Simulation summary

transition-state theory on optB88-vdW//r²SCAN+rVV10 gives the reaction MoO2(acac)2 → C10H13MoO6* + H* (by C-H scission, on the surface's metal atoms; MoO2(acac)2 = bis(acetylacetonato)dioxomolybdenum) at a full inhibitor layer of butanethiol (bound by BuSH → C4H9S* + ½ H2; 5.6 per nm²) on bare TiN(100) (1.78 nm² cell, gas at 10 Pa) (remark: not checked against measurements; from a constrained structure, not a true saddle; its electronic state is in doubt; the final products' energy is unknown; the reference layer relaxed to a lower form; with estimated vibrations) a log10 of the net rate per site in s⁻¹, ignoring competing reactions (150 °C) of -45.1, a log10 of the net rate per site in s⁻¹, ignoring competing reactions (250 °C) of -37.6 and a log10 of the net rate per site in s⁻¹, ignoring competing reactions (350 °C) of -32.5. transition-state theory on rev-vdW-DF2//r²SCAN+rVV10 predicts that the reaction O-H* + InCp → O-In* + CpH (InCp = (cyclopentadienyl)indium) at a full inhibitor layer of (dimethylamino)trimethylsilane (bound by SiMe3(NMe2) + H* → SiC3H9* + C2H7N; 2.7 per nm²) on a-Al₂O₃ (7.2 OH/nm²) (1.11 nm² cell, gas at 10 Pa) (remark: not checked against measurements; one patch of a glass that a learned potential made; the slab has a lower form; with estimated vibrations) has a Arrhenius activation energy of the reaction from the adsorbed state (250 °C) of 0.82 eV, a log10 of the rate constant of the reaction from the adsorbed state in s⁻¹ (250 °C) of 4.5, a log10 of the reverse rate constant in s⁻¹ (250 °C) of 3.9 and a log10 of the reaction probability per collision (250 °C) of -8.2. transition-state theory on HSE06-D3(BJ)//r²SCAN+rVV10 gives the reaction Cl* + Hf(MeCp)2Me(OMe) → Me* + Hf(MeCp)2Cl(OMe) (Hf(MeCp)2Me(OMe) = methoxo(methyl)bis(methylcyclopentadienyl)hafnium) on α-cristobalite SiO2(101) with 4.9 Cl per nm² (1.63 nm² cell, gas at 10 Pa) (remark: r2SCAN+rVV10 missed its lab check on sticking probabilities; a higher saddle may lie on the way; with estimated vibrations) a log10 of the net rate per site in s⁻¹, ignoring competing reactions (150 °C) of -10.6, a log10 of the net rate per site in s⁻¹, ignoring competing reactions (250 °C) of -9.6, a log10 of the net rate per site in s⁻¹, ignoring competing reactions (350 °C) of -8.8 and a log10 of the net rate per site in s⁻¹, ignoring competing reactions (450 °C) of -8.3. optB88-vdW//r²SCAN+rVV10 gives the reaction Hf(NMe2)4 → C8H23HfN4* + H* (by C-H scission; Hf(NMe2)4 = tetrakis(dimethylamido)hafnium) at a full inhibitor layer of butanoic acid (bound by nPrCOOH → C4H7O2* + ½ H2; 6.1 per nm²), less one molecule per cell, on bare Cu(111) (1.48 nm² cell) (remark: not checked against measurements; a product has no bond to the surface, and might desorb; the inhibitors move aside, over an unknown barrier) a reaction energy (from the separated reactants to the adsorbed products) of 0.56 eV. transition-state theory on r²SCAN+rVV10 predicts that the reaction O-H* + GaCl3 → O-GaCl2* + HCl at a full inhibitor layer of (dimethylamino)trimethylsilane (bound by SiMe3(NMe2) + H* → SiC3H9* + C2H7N; 2.5 per nm²) on a-HfO₂ (6.7 OH/nm²) (1.19 nm² cell, gas at 10 Pa) (remark: not checked against measurements; from a constrained structure, not a true saddle; one patch of a glass that a learned potential made; the top may be a constrained point on the way into the layer; with estimated vibrations) has a log10 of the net rate per site in s⁻¹, ignoring competing reactions (150 °C) of -6.0, a log10 of the net rate per site in s⁻¹, ignoring competing reactions (250 °C) of -2.3 and a log10 of the net rate per site in s⁻¹, ignoring competing reactions (350 °C) of 0.1. transition-state theory on r²SCAN+rVV10 gives WF6 adsorbed on a full inhibitor layer of acetic acid (bound by AcOH → C2H3O2* + ½ H2; 7.4 per nm²) on bare W(110) slab (1.48 nm² cell, gas at 10 Pa) (remark: not checked against measurements; the adsorbed precursor is ionized, so this holds only at about one per cell; with estimated vibrations) a log10 of the equilibrium fractional coverage by the intact molecule, ignoring reactions (400 °C) of -5.1. transition-state theory on optB88-vdW//r²SCAN+rVV10 predicts that the reaction MoO2Cl2 → MoOCl2(H)* + O* (in which the surface's Si-Ge bond parts, with what it took from the surface in brackets) at a full inhibitor layer of (dimethylamino)trimethylsilane (bound by SiMe3(NMe2) + H* → SiC3H9* + C2H7N; 3.3 per nm²), less one molecule per cell, on Si0.5Ge0.5(100), with OH on each dimer's Si and H on its Ge, on alternate sides of the row (1.22 nm² cell, gas at 10 Pa) (remark: not checked against measurements; a structure isn't fully relaxed; from a constrained structure, not a true saddle; one random arrangement of the alloy; with estimated vibrations) has a log10 of the rate constant of the reaction from the adsorbed state in s⁻¹ (400 °C) of 2.2. transition-state theory on rev-vdW-DF2//r²SCAN+rVV10 gives dimethylbis(methylcyclopentadienyl)hafnium adsorbed on a full inhibitor layer of aniline (bound by aniline → C6H6N* + ½ H2; 1.9 per nm²) on bare Ru(0001) slab (1.57 nm² cell) (remark: not checked against measurements; with estimated vibrations) a Arrhenius activation energy of molecular desorption (250 °C) of 0.72 eV, a log10 of the rate constant of molecular desorption in s⁻¹ (150 °C) of 9.8, a log10 of the rate constant of molecular desorption in s⁻¹ (250 °C) of 11.4 and a log10 of the rate constant of molecular desorption in s⁻¹ (350 °C) of 12.5. transition-state theory on HSE06-D3(BJ)//r²SCAN+rVV10 predicts that HfCl4 adsorbed on a full inhibitor layer of ethanol (bound by EtOH + OH* → C2H5O* + H2O; 3.4 per nm²) on amorphous MoO3 with 4.1 OH per nm² (a model of molybdenum's native oxide) (1.46 nm² cell, gas at 10 Pa) (remark: not checked against measurements; one patch of a glass that a learned potential made; with estimated vibrations) has a log10 of the equilibrium fractional coverage by the intact molecule, ignoring reactions (250 °C) of 0.0. transition-state theory on rev-vdW-DF2//r²SCAN+rVV10 predicts that the reaction [C6H6N]* + Hf(NMe2)4 → NMe2* + [C6H6N]Hf(NMe2)3* (Hf(NMe2)4 = tetrakis(dimethylamido)hafnium) at a full inhibitor layer of aniline (bound by aniline → C6H6N* + ½ H2; 3.9 per nm²), less one molecule per cell, on bare TaN(100), cubic phase, distorted (1.54 nm² cell, gas at 10 Pa) (remark: not checked against measurements; an upper limit; from a constrained structure, not a true saddle; its electronic state is in doubt; the final products' energy is unknown; the ideal slab's distortion is peculiar to this cell; the true top may be higher; with estimated vibrations) has a log10 of the net rate per site in s⁻¹, ignoring competing reactions (150 °C) of -33.2, a log10 of the net rate per site in s⁻¹, ignoring competing reactions (250 °C) of -28.6 and a log10 of the net rate per site in s⁻¹, ignoring competing reactions (350 °C) of -25.3. r²SCAN+rVV10 predicts that the reaction N-H* + Mn(EtCp)2 → N-Mn(EtCp)* + EtCpH (Mn(EtCp)2 = bis(ethylcyclopentadienyl)manganese) on a-Si₃N₄ with 4.3 NH₂/nm² and 4.3 NH/nm² (1.16 nm² cell) (remark: not checked against measurements; its edge-sharing tetrahedra may be unusually reactive; one patch of a glass that a learned potential made; the slab has a lower form) has a desorption energy of the gaseous product of 0.79 eV. transition-state theory on rev-vdW-DF2//r²SCAN+rVV10 gives the reaction [C2H6N]* + Ru(EtCp)2 → EtCp* + [C2H6N]Ru(EtCp) (Ru(EtCp)2 = bis(ethylcyclopentadienyl)ruthenium) at a full inhibitor layer of (dimethylamino)trimethylsilane (bound by SiMe3(NMe2) → SiC3H9* + C2H6N*; 1.1 per nm²) on (110)-oriented Mo with a (2×1) superstructure of O in threefold hollows (one O per two surface Mo atoms) (1.82 nm² cell, gas at 10 Pa) (remark: not checked against measurements; a structure isn't fully relaxed; from a constrained structure, not a true saddle; the products lie above the transition state; with estimated vibrations) a log10 of the rate constant of the reaction from the adsorbed state in s⁻¹ (250 °C) of -16.9. r²SCAN+rVV10 predicts that HfCl4 adsorbed on a full inhibitor layer of pyridine (bound by pyridine → C5H4N* + H*; 3.8 per nm²), less one molecule per cell, on bare TiSi₂ (C54) (001) (1.57 nm² cell) (remark: the slab has a lower form) has a shortest distance from the molecule's Hf to an inhibitor's H of 1.96 Å, a height of the precursor's Hf above the undisturbed layer's top heavy atom of -2.2 Å and a net Bader charge of the adsorbed molecule of -0.68 e. r²SCAN+rVV10 gives H2 adsorbed on wurtzite CoO(0001) with 5.7 bridging OH per nm² (a model of cobalt's native oxide), carrying the product of MoO2Cl2 → MoO2Cl* + Cl* (1.40 nm² cell) (remark: not checked against measurements) a molecular adsorption energy (negative if bound) of -0.14 eV.